r2SCAN+rVV10 run on clean (110) facet of W, reaction SiMe2(nBu)(NMe2) → C8H20NSi* + H* (by C-H scission; SiMe2(nBu)(NMe2) = butyl(dimethylamino)dimethylsilane), 1.13 nm² supercell (remark: crowded by its periodic images) finished: Bader charge of the reacting W atom at the transition state = 0.22 e, Bader charge of the reacting C atom at the transition state = -1.01 e, Bader charge of the reacting H atom at the transition state = -0.10 e